Calculations on Cu₃Sn₄I (P3̄m1) with r2SCAN+rVV10 yield a density ρ of 7.19 g/cm3, an energy of cohesion of 3.39 eV/atom and a DOS at the Fermi level of 0.425 per eV per atom.